We ran SCAN+rVV10 on RbKZn2P2 in P-3m1, #164 and found that its hole conductivity effective mass (directional harmonic mean) is 0.212 m_e. When CaHfBr6 in Pmma, #51 is calculated with rVV10 (remark: doubtful), the hole conductivity effective mass (directional harmonic mean) is 1.135 m_e. When Sr3PbO5 in P-43m, #215 is calculated with MS1, the hole conductivity effective mass (directional harmonic mean) is 1.574 m_e. We ran DFT-PBEsol on CaMg3Ti4O12 in Pm and found that its hole conductivity effective mass (directional harmonic mean) is 0.906 m_e.